Simulation summary

[revTPSS] MgCu3O4 (space group P4mm): electronic DOS in a window of about ±0.2 eV centered on the Fermi energy = 0.338 states/eV per atom
[WC] Zr2NbN3 (space group P-3m1): electronic DOS in a window of about ±0.2 eV centered on the Fermi energy = 0.356 states/eV per atom
[DFT (PBEsol)] CaF2-type NiSi2, +1.2% biaxial strain in the (001) plane: electronic DOS in a window of about ±0.2 eV centered on the Fermi energy = 0.306 states/eV per atom, average Fermi velocity = 6.800 10⁵ m/s
[vdW-DF2] PdAu6AgIn2 (space group P3m1), at 4 GPa (remark: doubtful): electronic DOS in a window of about ±0.2 eV centered on the Fermi energy = 0.323 states/eV per atom
[DFT-LDA] TaRu (space group Pm-3m), on the lattice of ZrRu: electronic DOS in a window of about ±0.2 eV centered on the Fermi energy = 1.752 states/eV per atom
[DFT (PBEsol)] GeHf3C3Sn (space group R3m): electronic DOS in a window of about ±0.2 eV centered on the Fermi energy = 0.248 states/eV per atom
[TPSS] NaWO2 (space group R-3m): electronic DOS in a window of about ±0.2 eV centered on the Fermi energy = 0.215 states/eV per atom, average Fermi velocity = 7.052 10⁵ m/s
[PBEsol+D3(BJ)] AgIn (space group P4/mmm), +1% biaxial strain in the (110) plane: electronic DOS in a window of about ±0.2 eV centered on the Fermi energy = 0.335 states/eV per atom, average Fermi velocity = 12.33 10⁵ m/s
[r2SCAN meta-GGA] C15 ScAl2 (space group Fd-3m), at 9 GPa: electronic DOS in a window of about ±0.2 eV centered on the Fermi energy = 0.535 states/eV per atom
[DFT-LDA] CuAl2-type AgIn2, +0.8% biaxial strain in the (001) plane (remark: doubtful: the k-mesh, or the interpolation on it, may be too coarse): electronic DOS in a window of about ±0.2 eV centered on the Fermi energy = 0.389 states/eV per atom, strain energy = 1.089 meV per atom, average in-plane normal stress (+ tensile, − compressive) = 0.665 GPa
[optB88-vdW] ordered Ta0.5Nb0.5Te2 (space group P-6m2), -2% biaxial strain in the (0001) plane: electronic DOS in a window of about ±0.2 eV centered on the Fermi energy = 0.997 states/eV per atom
[r2SCAN meta-GGA] TaNbC2 (space group C2/m), +0.8% uniaxial strain along [001]: electronic DOS in a window of about ±0.2 eV centered on the Fermi energy = 0.338 states/eV per atom, strain energy = 1.043 meV per atom, uniaxial stress σ (positive in tension) = 3.796 GPa